Computed values

We ran rev-vdW-DF2//r²SCAN+rVV10 on the reaction Al(C2H5)2* + F* + Zn(C2H5)2(g) → Al(C2H5)3* + ZnF(C2H5)(g) at a top Al atom (originally bonded to 5 F) on α-AlF3(01-12) at its fivefold-coordinated site (cell area 1.92 nm²) (remark: not checked against measurements; a state may be metastable) and found that its reaction energy of the ligand's uptake is 1.11 eV. When the reaction Hf* + F* + HCl(g) → HfCl* + HF(g) at the added Hf atom (originally bonded to 6 F) on (100) HfF4 with one additional HfF4 unit (cell area 1.52 nm²) is calculated with rev-vdW-DF2//r²SCAN+rVV10 (remark: not checked against measurements), the reaction energy of the ligand's uptake is 0.27 eV. We ran RPBE//r²SCAN+rVV10 on the reaction Zn(dmae)* + F* + Hdmae(g) → Zn(dmae)2* + HF(g) (dmae = 2-dimethylaminoethoxide) at a top Zn atom (originally bonded to 4 F and 1 O) on (10-10) surface of fluorinated wurtzite-type ZnO, 11.9 F atoms/nm² (cell area 1.34 nm²) (remark: not checked against measurements; the surface is metastable, as it has a lower form) and found that its reaction energy of the ligand's uptake is 1.05 eV. When the reaction Ga* + F* + Ga(NMe2)3(g) → Ga(NMe2)* + GaF(NMe2)2(g) at a top Ga atom (originally bonded to 3 F and 2 O) on fluorinated β-phase Ga2O3(010) with 11.6 F per square nanometre (cell area 1.37 nm²) is calculated with rev-vdW-DF2//r²SCAN+rVV10 (remark: not checked against measurements; the surface is metastable, as it has a lower form), the reaction energy of the ligand's uptake is -1.26 eV. We ran rev-vdW-DF2//r²SCAN+rVV10 on the reaction Al(OCH3)* + CH3OH(g) → Al(OCH3)2* + H* (on O) at a top Al atom (originally bonded to 3 O) on clean (0001)-oriented α-Al2O3 slab (cell area 1.37 nm²) (remark: not checked against measurements) and found that its reaction energy of the ligand's uptake is -2.32 eV. When the reaction Zr* + F* + Hacac(g) → Zr(acac)* + HF(g) at a top Zr atom (originally bonded to 6 F) on ZrF4(-111) in the β phase (cell area 1.80 nm²) is calculated with HSE06-D3(BJ)//r²SCAN+rVV10 (remark: not checked against measurements), the reaction energy of the ligand's uptake is -0.42 eV. When the reaction Zr(hfac)* + F* + Hhfac(g) → Zr(hfac)2* + HF(g) at a top Zr atom (originally bonded to already come out onto the surface, 6.4 Å from its site, and has 6 F) on fluorinated m-ZrO2(-111) with 18.0 F/nm² (rebuilt surface geometry, in-plane cell area 1.33 nm²) is calculated with r²SCAN+rVV10 (remark: not checked against measurements; crowded by its periodic images; the surface has many rebuilt forms, and lower ones may exist; the surface is metastable, as it has a lower form), the reaction energy of the ligand's uptake is -0.59 eV. We ran HSE06-D3(BJ)//r²SCAN+rVV10 on the reaction HfCl3* + F* + SiCl4(g) → HfCl4* + SiFCl3(g) at the added Hf atom (originally bonded to 6 F) on (100) HfF4 with one additional HfF4 unit (cell area 1.52 nm²) (remark: not checked against measurements; a state may be metastable) and found that its reaction energy of the ligand's uptake is -0.15 eV. When the reaction Hf(CH3COO)2* + F* + CH3COOH(g) → Hf(CH3COO)3* + HF(g) at a top Hf atom (originally bonded to already come out onto the surface, 6.3 Å from its site, and has 6 F) on fluorinated m-HfO2(-111) with 18.3 F/nm² (rebuilt surface geometry, in-plane cell area 1.31 nm²) is calculated with RPBE//r²SCAN+rVV10 (remark: not checked against measurements; crowded by its periodic images; includes a rearrangement of the surface; the surface has many rebuilt forms, and lower ones may exist; the surface is metastable, as it has a lower form), the reaction energy of the ligand's uptake is 0.53 eV. When the reaction Ga(hfac)* + F* + Hhfac(g) → Ga(hfac)2* + HF(g) at the added Ga atom (originally bonded to 6 F) on (01-12) GaF3 with one additional GaF3 unit (cell area 2.01 nm²) is calculated with RPBE//r²SCAN+rVV10 (remark: not checked against measurements), the reaction energy of the ligand's uptake is 0.09 eV. We ran rev-vdW-DF2//r²SCAN+rVV10 on the reaction LaH2* + F* + SiH4(g) → LaH3* + SiH3F(g) at a top La atom (originally bonded to 9 F) on (0001) LaF3 surface (cell area 1.33 nm²) (remark: not checked against measurements) and found that its reaction energy of the ligand's uptake is 1.17 eV. We ran RPBE//r²SCAN+rVV10 on the reaction Sc* + F* + H(Me2amd)(g) → Sc(Me2amd)* + HF(g) (Me2amd = N,N'-dimethylacetamidinate) at a top Sc atom (originally bonded to 5 F) on ScF3(100) surface at its five-coordinated site (cell area 1.62 nm²) (remark: not checked against measurements) and found that its reaction energy of the ligand's uptake is 0.69 eV. When the reaction Ni(acac)* + Cl* + Hacac(g) → Ni(acac)2* + HCl(g) at a top Ni atom (originally bonded to 5 Cl) on (10-14) NiCl2 surface (cell area 1.44 nm²) is calculated with rev-vdW-DF2//r²SCAN+rVV10 (remark: not checked against measurements; its electronic state is in doubt), the reaction energy of the ligand's uptake is 0.41 eV. When the reaction Zr* + F* + Hhfac(g) → Zr(hfac)* + HF(g) at a top Zr atom (originally bonded to already come out onto the surface, 6.4 Å from its site, and has 6 F) on fluorinated m-ZrO2(-111) with 18.0 F/nm² (rebuilt surface geometry, in-plane cell area 1.33 nm²) is calculated with rev-vdW-DF2//r²SCAN+rVV10 (remark: not checked against measurements; the surface has many rebuilt forms, and lower ones may exist; the surface is metastable, as it has a lower form), the reaction energy of the ligand's uptake is -0.22 eV.